Q: What does r2SCAN + a Boltzmann size-effect model give for B32 LiZn ((110) surface orientation, [1$\bar{1}$0] transport direction, no grain boundaries, purely diffuse surface scattering) (remark: not checked against measurements; its bulk resistivity comes from a calculation that missed its lab check)?
A: The ρ(295 K) of a square wire, w = h = 5 nm is 24.6 uOhm cm, the ρ(295 K) of a square wire, w = h = 10 nm is 15.7 uOhm cm and the ρ(295 K) of a square wire, w = h = 20 nm is 11.2 uOhm cm.

Q: What does r2SCAN+rVV10 give for an isolated GeO$_{2}$(100) slab of 6 cation planes built from the α-PbO$_{2}$-like Pbcn phase (clean slab, indexed to a 4.3 × 5.3 × 4.8 Å bulk cell) (remark: not checked against measurements)?
A: The E$_{surf}$ (mean of both faces) is 2.10 J m⁻², the E − E$_{bulk}$(rutile, P42/mnm) is 655.5 meV per cation, the bulk energy of the corresponding polymorph with respect to rutile (P42/mnm) is 99.7 meV per cation and the absolute value of the vacuum-level discontinuity across the film is 0.01 eV.